compound	symmetry	system	method	remark	result
amorphous HfO2 with 6.7 OH per nm²	-	(cyclopentadienyl)tris(dimethylamido)hafnium adsorbed on a full inhibitor layer of pivalic acid (bound by tBuCOOH + OH* → C5H9O2* + H2O; 3.3 per nm²), less one molecule per cell,, 1.19 nm² cell	transition-state theory on optB88-vdW//r²SCAN+rVV10	not checked against measurements; one patch of a glass that a learned potential made; with estimated vibrations	Arrhenius activation energy for molecular desorption (250 °C) 1.29 eV; log10(k$_{des}$/s⁻¹) for molecular desorption at 150 °C 3.7; log10(k$_{des}$/s⁻¹) for molecular desorption at 250 °C 6.6; log10(k$_{des}$/s⁻¹) for molecular desorption at 350 °C 8.6
Al	Fm$\bar{3}$m, #225	silicon replacing aluminum at the intrinsic stacking fault on the (111) plane, relative to the bulk site	PBEsol on rescaled r²SCAN geometries (VASP)	not checked against measurements	site energy ΔE in a hexagonal (ABA) stacking environment, 1.2 Å from the central plane of the planar defect -0.036 eV; relative energy of the site with local cubic stacking at a distance of 3.5 Å from the middle of the fault -0.003 eV
clean (2×2)-reconstructed GaN(0001) with gallium adatoms	-	reaction SiH4(g) → SiH3* + H* (dissociative adsorption; SiH3 goes to the Ga adatom and H to the Ga rest atom) at an adatom and the nearest rest atom (bare Ga and bare Ga), 1.05 nm² surface cell	HSE06-D3(BJ)//r²SCAN+rVV10	r2SCAN+rVV10 missed its lab check on barriers; other bonds change too; the product isn't quite the equation's	reverse barrier 1.20 eV
amorphous Al2O3 with 7.2 OH per nm²	-	reaction O-[C3H7Cl2Si]* + MoO2Cl2 → O-MoOCl2(O[C3H7Cl2Si])* at a full inhibitor layer of trichloro(propyl)silane (bound by Si(nPr)Cl3 + H* → SiC3H7Cl2* + HCl; 2.7 per nm²), less one molecule per cell,, 1.11 nm² cell	HSE06-D3(BJ)//r²SCAN+rVV10	not checked against measurements; one patch of a glass that a learned potential made; the slab has a lower form	reaction energy from the separated reactants to the adsorbed products -1.01 eV
aqueous conversion of [Ce(H2PO4)(H2O)8]³⁺ (tricapped trigonal prismatic, singlet, ligand bound by 1 phosphoryl O, protonated at phosphoryl O ×2) to [Ce(H2PO4)(H2O)7]³⁺ (square antiprismatic, singlet, ligand bound by 1 phosphoryl O, protonated at phosphoryl O ×2)	-	balanced by liquid water; ligand, in any protonation state: phosphate	LC-ωPBE-D3(BJ)/SMD//B3LYP-D4 with no outer waters	not checked against measurements	standard Gibbs free energy change at 25 °C -11.4 kJ mol⁻¹
gaseous GaCl2(NHtBu)	-	name: (tert-butylamido)dichlorogallium	ωB97X-D3(BJ)	-	ZPE 3.853 eV
ordered Ga$_{0.125}$Al$_{0.875}$N	Cm, #8	arsenic substituting for gallium, alloy with an ordered atomic arrangement	HSE	a further charge may be stable	most positive thermodynamically stable charge state 2 e; q$_{min}$ (lowest stable charge state) -2 e
gas-phase reaction ZnCl2(NH2Me) → ZnCl2 + MeNH2	-	-	a collision-limit estimate on CCSD(T)//PBE0-D3(BJ)	not checked against measurements	log10 of the upper limit to the high-pressure-limit rate constant (s⁻¹) at 200 °C 5.2; log10 of the upper limit to the high-pressure-limit rate constant (s⁻¹) at 300 °C 7.1; log10 of the upper limit to the high-pressure-limit rate constant (s⁻¹) at 400 °C 8.5